First-principles data

compound; system; functional; ionization potential (IP) [eV]
WMoS4; sheet; SCAN; 6.09